Simulation summary

Within transition-state theory on HSE06-D3(BJ)//r2SCAN+rVV10, the reaction [C6H4N3]* + Ru(EtCp)2 → EtCp* + [C6H4N3]Ru(EtCp) (Ru(EtCp)2 = bis(ethylcyclopentadienyl)ruthenium) at a full inhibitor layer of benzotriazole (bound by benzotriazole + NH2* → C6H4N3* + NH3; 3.4 per nm²) on amorphous Si₃N₄, surface groups: 4.3 NH₂/nm² + 4.3 NH/nm² (10 Pa gas pressure, 1.16 nm² cell) (remark: not checked against measurements; from a constrained structure, not a true saddle; its edge-sharing tetrahedra may be unusually reactive; one patch of a glass that a learned potential made; the slab has a lower form; with estimated vibrations) is found to have a log10 of the first-order rate constant for reaction of the adsorbed species, in s⁻¹, at 250 °C of -76.2.
the gas-phase dissociation RuCp(SiH3)(CO)2 → RuCp(SiH3)(CO) + CO was studied in PBE0-D3(BJ)//ωB97X-D3(BJ) (remark: not checked against measurements), where its energy required to break the bond at T = 0 K equals 2.09 eV.
Within HSE06-D3(BJ)//r2SCAN+rVV10 with a ωB97M-V cluster correction, the etch step (*Si)GeH2Cl + HCl(g) → *SiH + GeH2Cl2(g) (HCl breaking the last Ge-Si back bond) on Si(111), with one H on each top Si atom (1.15 nm² cell) (remark: not checked against measurements) is found to have a binding energy of the reactant to the surface (negative if bound) of -0.25 eV, a reaction energy ΔEr (free reactants → free products) of -0.08 eV, a reaction energy before product desorption (relative to isolated reactants) of -0.38 eV and an energy required to desorb the volatile reaction product of 0.30 eV.
Within DFT (r2SCAN), polar o-ZrO₂ with 12.5% of the cations replaced by Al, placed by filling adjacent cation planes normal to its b axis in turn, and 3.12% of the O sites vacant for compensation (Zr₂₈Al₄O₆₂ supercell, zero stress) (remark: not checked against measurements; the polar phase is strongly distorted) is found to have a VRH bulk modulus of 186 GPa and an isotropic aggregate shear modulus, (GV + GR)/2 of 77 GPa.
Within r2SCAN on HSE06 geometries, germanium at the nitrogen position (GeN) in wurtzite gallium nitride (charge +2, spin 3/2, about C3v symmetry, nucleus: Ga with 3 N at 1.90 Å and 1 Ge at 2.41 Å, 2.41 Å from the atom with the most spin) (remark: the isotropic part lacks core polarization; in a test radical the isotropic part was over 25% off the all-electron value) is found to have a Fermi contact term for ⁶⁹Ga of -58.5 MHz and an axial hyperfine coupling constant b of ⁶⁹Ga (with A∥ = a + 2b) of 14.8 MHz.
Within B2GP-PLYP-D3(BJ)//ωB97X-D3(BJ), the gas-phase dissociative ionization e⁻ + ZnMe(NCO) → Zn(NCO)⁺ + CH3 + 2 e⁻ (remark: not checked against measurements) is found to have a thermodynamic threshold (T = 0 K) of 12.16 eV.
Within LC-ωPBE-D3(BJ)/SMD//B3LYP-D4, the aqueous cleavage of the Sn-O bond of Sn(OH)3-OGa(OH)2(H2O) (a cluster model of an oxide of In, Ga, Zn or Sn, such as IGZO or ITO) by H3PO4 (3 further explicit waters, etchant at 1 mol/L, a path on which the metal first binds the new group) (remark: this method missed its lab check; in ωB97M-V/SMD it lies below a neighboring minimum, so is no barrier from that side; includes the metal's uptake of water; the metal may hold too few waters; forms with a further bridge, which can be much lower, were left out) is found to have a ΔG(TS4) vs. separated reactants (Sn–O cleavage, 25 °C) of -39.6 kJ mol⁻¹.
A C atom (in C6H18N3Zr; bonded to 3 H and N; C-N 1.47 Å; one of 5 alike) of reacted Zr(NMe2)4 (split into C6H18N3Zr (on O and Zr) and C2H6N (on Zr)) on clean m-ZrO₂(1̄11) (adsorbed at an areal density of 0.75/nm²) was studied in r2SCAN ΔSCF on r2SCAN+rVV10 geometries (remark: not checked against measurements; other products may be lower), where its ΔEb(C 1s) vs. gas-phase Zr[N(CH3)2]4 (C bonded to 3 H and N) equals -0.25 eV, its initial-state contribution to the C 1s core-level shift relative to C bonded to 3 H and N in gas-phase Zr(NMe2)4 equals 0.88 eV and its final-state (screening) part of the C 1s shift (relative to C bonded to 3 H and N in gaseous Zr(NMe2)4) equals -1.13 eV.
A surface Ta atom (bonded to 5 N, and to Xe of the adsorbate; 0.7 Å below the adsorbate-free surface's top heavy atom) beside reacted XeF2 (split into Xe (on Ta) and 2 × F (on Ta)) on clean c-TaN(100) with a distorted structure (adsorbed at an areal density of 0.65/nm²) was studied in RPBE ΔSCF on r2SCAN+rVV10 geometries (remark: its lab check passed, but had no case like this; the thin slab distorts; the surface is metastable, as it has a lower form; the slab is probably too thin, so it may be 0.4 eV off; other products may be lower), where its tantalum 4f7/2 core-electron binding energy shift (ΔCEBE) from the same level in the substrate equals -0.08 eV.
A Hf atom (in C8H21HfN2O; bonded to 2 N and O, and to 2 O of the surface) of the adsorbed product of the step O-Hf(NEt2)3* + H2O → O-Hf(NEt2)2(OH)* + HNEt2 (earlier: Hf(NEt2)4 binds at O-H and loses NEt2 as HNEt2) on (1̄11)-oriented monoclinic HfO₂ after surface hydroxylation (2.3 × 10¹⁴ terminal and 2.3 × 10¹⁴ bridging OH groups/cm²) (adsorbed at an areal density of 0.76/nm²) was studied in r2SCAN ΔSCF on r2SCAN+rVV10 geometries (remark: its lab check passed, but had no case like this; its calibration, in a metal, may not carry over; the product may have lower forms; less sure for a transition metal in a compound), where its EB(Hf 4f7/2) (adsorbate-free surface E_vac = 0, calibrated to one experimental line) equals 20.89 eV.
Na on In's site in zinc-blende InP [F-43m] (in its lowest form at each charge) was studied in hybrid DFT (HSE06), where its change in charged-state formation energy at EF = VBM, q = -2, hydrostatic ΔV/V = -1.5% equals 44 meV, its change in charged-state formation energy at EF = VBM, q = -2, hydrostatic ΔV/V = +1.5% equals -49 meV, its E_f(ε) − E_f(0) for charge state q = -2 with EF at the VBM, biaxial strain ε = -2% in the (001) plane, most favorable orientation equals -114 meV, its E_f(ε) − E_f(0) for charge state q = -2 with EF at the VBM, biaxial strain ε = +2% in the (001) plane, most favorable orientation equals -333 meV, its change in defect formation energy at -1% strain under uniaxial stress along [110] for charge state -2, most favorable orientation, Fermi level at the VBM equals -92 meV and its change in defect formation energy at +1% strain under uniaxial stress along [110] for charge state -2, most favorable orientation, Fermi level at the VBM equals -82 meV.
Within r2SCAN-D4/SMD//B3LYP-D4, Si–N bond cleavage by aqueous H₂PO₄⁻ in the silicon nitride cluster model Si(OH)₃-NH₂ (associative attack at 1 molar etchant, with 3 more water molecules included explicitly) (remark: this method missed its lab check; ωB97M-V's Si-N barriers are far below those from measured etch rates) is found to have an activation free energy at 25 °C (largest rise from the reactants or any earlier minimum) of 27.9 kJ mol⁻¹ and a log10 of the per-bond transition state theory rate in s⁻¹ at 25 °C in 1 M etchant of 7.9.
Within ωB97X-D3(BJ), gaseous LaCl2(OMe)⁺ (doublet, cation of: dichloro(methoxo)lanthanum) is found to have a q_Hirshfeld(La) of 1.17 e, a Hirshfeld charge per Cl atom of -0.23 e, a Hirshfeld charge of the OMe group of 0.29 e, a net Hirshfeld spin population at the La site of 0.01, an unpaired spin population on each chlorine from Hirshfeld analysis of 0.01 and a Hirshfeld α − β electron population of the CH3O fragment of 0.97.
Within rev-vdW-DF2, CCN adsorbate on the aluminum-terminated (001) face of θ-CuAl₂ is found to have a closest C(ads)–Al(surf) contact of 2.06 Å, a closest N(ads)–Al(surf) contact of 1.93 Å, a d(C–C) in the adsorbate of 1.35 Å and a C-N bond length of the adsorbed species of 1.22 Å.
Within rev-vdW-DF2, substitutional defect Ga_Se in an unsupported GaSe sheet one monolayer thick (remark: not checked against measurements) is found to have a formation enthalpy of the neutral defect relative to solid Ga and solid Se of 2.99 eV, a formation energy at q = 0 under gallium-rich conditions of 1.93 eV and a formation energy at q = 0 under selenium-rich conditions of 4.05 eV.
Within r2SCAN+rVV10, the reaction Si-N + HF → Si-F + H-N of one molecule with one Si-N bond in amorphous SiCN:H with a hydrogen content of 21 at.% (simulation cell Si₄₆N₃₂C₂₆H₂₈) (one typical site, r(Si–N) = 1.79 Å, CN of attacked Si = 3 N + 1 C, CN of leaving N = 3 Si, θ(Si–N–Si) = 116°, 120° from the reacting bond) (remark: this method missed its lab check on reaction energies; the glass is a bond-switching model; this glass's gap and easiest reactions may be those of defects; the attacked bond doesn't fully break) is found to have a reaction energy ΔE referenced to the isolated molecule and the bare glass, negative if favorable of -0.27 eV.
the gas-phase reaction In(nPr)3 → InH(nPr)2 + propene was studied in ωB97M(2)//PBE0-D3(BJ) (remark: not checked against measurements), where its enthalpy of reaction at 298 K equals 93.7 kJ mol⁻¹.
Within HISS, an interstitial N₂ in amorphous InGaZnO_x (In:Ga:Zn = 4:1:1) (at a void-edge site hosting molecular N₂ at q = 0, neither N coordinated to a metal, EF = EC, N₂ gas reference) (remark: a learned potential made the glass; not checked against measurements; without dispersion; one site in one model) is found to have a defect formation energy, q = 0 of 0.72 eV.
Within ωB97X-D3(BJ), gaseous Ir(OMe)2⁺ (singlet, cation of: dimethoxoiridium) is found to have a zero-point energy EZP of 2.313 eV.
Within a mean-field microkinetic model on r2SCAN+rVV10//rev-vdW-DF2 (worse than guessing on published processes), plasma-free ALD of Ru metal on Ru(0001) with bis(cyclopentadienyl)ruthenium(II) and CH₃CH₂OH (doses: 10 Pa for 2 s then 100 Pa for 10 s, with 5 s purges) (remark: this model missed its lab check; the model has no sink for the precursor's carbon, so any that stays limits growth; no growth of Ru, with solid C favoured; that may be false, as this functional puts deposition too far uphill) is found to have a net Ru deposition per ALD cycle at 100 °C of 0.00 atoms/nm², a net Ru deposition per ALD cycle at 200 °C of 0.00 atoms/nm², a net Ru deposition per ALD cycle at 300 °C of 0.00 atoms/nm² and a net Ru deposition per ALD cycle at 400 °C of 0.00 atoms/nm².
the gas-phase reaction Al(acac)Cl2 → Al(CH3C(O)CHC(CH2)O)Cl2 + H (acac: acetylacetonate) was studied in a collision-limit estimate on ωB97M-V//PBE0-D3(BJ) with Lindemann falloff (remark: not checked against measurements), where its upper bound on the rate constant as log10(k/s⁻¹), 300 °C, 100 Pa N₂ equals -18.9.
Within DLPNO-CCSD(T)/CBS//B3LYP-D4 plus ωB97M-V/SMD solvation, Si-Si bond cleavage in SiH₂(SiH₃)-SiH₃ (a cluster model of silicon) by NH₂O⁻ in aqueous solution (associative attack at 1 molar etchant, with 3 more water molecules included explicitly) (remark: this method missed its lab check) is found to have an activation free energy at 25 °C (largest rise from the reactants or any earlier minimum) of 73.2 kJ mol⁻¹ and a log10 of the per-bond transition state theory rate in s⁻¹ at 25 °C in 1 M etchant of 0.0.
oxygen vacancy with incorporated fluorine near the interface between amorphous Al₂O₃ and the amorphous InGaZn₄O₇ beneath it (6.4 Å from interface 1 on the amorphous InGaZn₄O₇ side) was studied in DFT (r2SCAN) (remark: one site in one model; a lower structure may be missing; not checked against measurements), where its binding energy of F relative to interstitial F at 7.0 Å into the amorphous InGaZn₄O₇, positive for bound, EF at the a-InGaZn₄O₇ VBM equals 1.35 eV and its binding energy versus interstitial F 7.0 Å into amorphous InGaZn₄O₇, positive if bound, EF at the center of the a-InGaZn₄O₇ band gap equals 1.35 eV.
Within r2SCAN on r2SCAN+rVV10 geometries, an unsupported w-AlN(101̄0) film (P6_3mc, 6 cation layers) (in-plane lattice constants optimized, areas taken before relaxation, unpassivated) (remark: not checked against measurements) is found to have a surface energy per unit area (mean of both faces) of 2.43 J/m^2, an energy difference ΔE relative to the bulk P63mc wurtzite polymorph of 389.7 meV per cation and an absolute vacuum-level difference between the two surfaces of 0.00 eV.
the aqueous cleavage of the Si-O bond of Si(OH)2-O in the ring Si(OH)2O(Si(OH)2O)2 (a cluster model of strained SiO2) by HF (associative attack at 1 molar etchant, with 3 more water molecules included explicitly) was studied in ωB97M-V/SMD//B3LYP-D4 (remark: this method missed its lab check), where its in vacuo electronic energy contribution to the free energy of activation at 25 °C equals -0.7 kJ mol⁻¹, its continuum solvation contribution to the Gibbs energy of activation at 25 °C equals -32.3 kJ mol⁻¹, its ZPE part of the Gibbs barrier (25 °C) equals 17.0 kJ mol⁻¹, its thermal enthalpy component of the free energy barrier at 25 °C equals -7.0 kJ mol⁻¹ and its ΔG‡ − ΔH‡ at 25 °C (entropic term, −TΔS‡) equals 68.7 kJ mol⁻¹.
Within ωB97M-V//ωB97X-D3(BJ), gaseous NiO⁻ (anion of: nickel monoxide) (remark: a ground state's spin is unsure) is found to have a multiplicity of the electronic ground state of 4.
An O atom (bonded to 2 Ga and 1 Zn; 3.16 Å from the defect) at an O vacancy holding one H (charge -1; as H on metal; the missing O was bonded to 2 In and 1 Ga; nearest metals Ga at 1.9 Å, In at 2.0 Å, In at 2.2 Å, Zn at 3.3 Å and Zn at 3.4 Å) in low-density a-InGaZnO₄ (ρ = 4.75 g/cm³) was studied in DFT (r2SCAN) (remark: such values missed their lab check; a learned potential made the glass; the structure isn't a minimum in HSE06; metals trap two of the electrons, and in HSE06 such forms are almost never as stable as charge +1), where its ¹⁷O NMR quadrupolar coupling parameter C_Q equals 5.90 MHz and its EFG tensor asymmetry equals 0.55.
an intermediate in the insertion reaction MoO₂I₂ + SiCl₂ → MoO₂(SiCl₂I)I in the gas phase (spin singlet, original and newly formed bonds coexisting) was studied in PW6B95-D3(BJ)//ωB97X-D3(BJ) (remark: not checked against measurements), where its H_rel (298 K, separated reactants as zero) equals -97.0 kJ mol⁻¹.
tungsten substituting for a single nickel atom 0.7 Å beneath the nickel-terminated (100) surface of delta-Ni₂Si (b < a < c setting) was studied in RPBE on rescaled rev-vdW-DF2 geometries (remark: the same calculation in rev-vdW-DF2 missed its lab check on pure metals), where its E_seg (vs. equivalent site 3.8 Å deep, negative when this site is preferred) equals 0.46 eV.
atomic Si adlayer on Rh(111) (1.01 nm² of surface per periodic cell) was studied in RPBE//rev-vdW-DF2, where its ΔEf per adsorbate at 13.9 nm^-2 vs. SiH₄(g) and H₂(g), mean equals -0.72 eV and its ΔEf per adsorbate at 15.9 nm^-2 vs. SiH₄(g) and H₂(g), mean equals -0.62 eV.
cyclo[C(CHCH₃)CHCHCHCH]* on Si-terminated NiSi₂(111) was studied in rev-vdW-DF2 (remark: this method missed its lab check), where its adsorbate binding energy (negative = attractive) equals -2.21 eV and its energy of formation from CH₄(g) and H₂(g) equals 6.07 eV.
HF attack on a SiH(GeH₃)F-GeH₃ cluster representing SiGe with Si–Ge bond rupture in aqueous medium (associative attack at 1 molar etchant, with 3 more water molecules included explicitly) was studied in PBE0-D3(BJ)/SMD//B3LYP-D4 (remark: this method missed its lab check), where its Gibbs free energy of the product complex relative to the separated reactants at 25 °C equals -44.2 kJ mol⁻¹.